First-principles data

r²SCAN+rVV10 gives MeOH adsorbed on Si(111), with one Cl on each top Si atom (coverage 0.87 per nm², intact) a Bader net charge on the adsorbed molecule or its fragments of -0.01 e and a vacuum level shift ΔE_vac due to adsorption of 0.27 eV.
r²SCAN+rVV10 predicts that EtSH adsorbed on dried amorphous SiO2, with strained, exposed Si and 1.4 free OH per nm² (molecular adsorbate, areal density 0.69 nm⁻²) (remark: one small patch, and a learned potential made the glass; the surface is metastable, as it has a lower form; at best metastable, as a reacted form is lower in r2SCAN+rVV10) has a Bader net charge on the adsorbed molecule or its fragments of 0.10 e and a vacuum level shift ΔE_vac due to adsorption of -0.77 eV.
rev-vdW-DF2 gives cyclo-CCH(O)CH2CHCHCH_ads at the Ru(10-11) surface a net adsorbate charge (Bader partitioning of the electron density) of -1.07 e, an adsorption-induced work function shift Δφ for a surface area of 0.93 nm² per adsorbate of -0.74 eV and a highest-frequency harmonic mode of the adsorbate of 2981 cm⁻¹.
rev-vdW-DF2 predicts that CH2C(O)O* on Mo(111) has a net adsorbate charge (Bader partitioning of the electron density) of -1.26 e, an adsorption-induced work function shift Δφ for a surface area of 1.2 nm² per adsorbate of 0.19 eV and a highest-frequency harmonic mode of the adsorbate of 2974 cm⁻¹.
rev-vdW-DF2 gives NH2(ads) on Ir(111) (1.9 CH3C5H4/nm² preadsorbed) (1.61 nm² of surface per periodic cell) a net adsorbate charge (Bader partitioning of the electron density) of -0.25 e, a work function change upon adsorption, ΔΦ of -0.22 eV and a highest-frequency harmonic mode of the adsorbate of 3418 cm⁻¹.
r²SCAN+rVV10 predicts that SiHMe3 adsorbed on fluorinated α-Al2O3(0001), with 15.3 bridging F per nm² (coverage 0.73 per nm², intact) has a Bader net charge on the adsorbed molecule or its fragments of 0.03 e and a vacuum level shift ΔE_vac due to adsorption of -0.12 eV.
rev-vdW-DF2 gives atomic Al adsorbed on Ni(111) a net adsorbate charge (Bader partitioning of the electron density) of 0.99 e, an adsorption-induced work function shift Δφ for a surface area of 0.85 nm² per adsorbate of -0.48 eV and a highest-frequency harmonic mode of the adsorbate of 277 cm⁻¹.
r²SCAN+rVV10 gives HfCl4/a-HfO2 with 6.7 surface OH groups per nm² (molecular adsorbate, areal density 0.84 nm⁻²) (remark: one small patch, and a learned potential made the glass) a Bader net charge on the adsorbed molecule or its fragments of -0.12 e and a vacuum level shift ΔE_vac due to adsorption of 1.39 eV.
rev-vdW-DF2 predicts that C2 adsorbed on N-terminated ε-TaN(10-11) has a net adsorbate charge (Bader partitioning of the electron density) of -1.47 e, an adsorption-induced work function shift Δφ for a surface area of 1.12 nm² per adsorbate of 0.34 eV and a highest-frequency harmonic mode of the adsorbate of 1515 cm⁻¹.
r²SCAN+rVV10 gives HCl on clean β-Mo2N(001) (molecular adsorbate, areal density 0.69 nm⁻²) (remark: the surface is metastable, as it has a lower form; at best metastable, as a reacted form is lower in r2SCAN+rVV10) a Bader net charge on the adsorbed molecule or its fragments of 0.00 e and an adsorption-induced work function change of -0.19 eV.
r²SCAN+rVV10 gives adsorbed HfI4 on hydroxylated anatase-TiO2(001), 4.7 terminal OH/nm² (molecular adsorbate, areal density 0.78 nm⁻²) (remark: the real surface's reconstruction is left out) a Bader net charge on the adsorbed molecule or its fragments of 0.10 e and a vacuum level shift ΔE_vac due to adsorption of 0.30 eV.
rev-vdW-DF2 gives SiH3/Rh(111) with 1.9 acac nm⁻² preadsorbed (1.57 nm² cell, acac: acetylacetonate) (remark: an adsorbed state may be short-lived) a net adsorbate charge (Bader partitioning of the electron density) of 0.73 e, a work function change upon adsorption, ΔΦ of 0.03 eV and a highest-frequency harmonic mode of the adsorbate of 2120 cm⁻¹.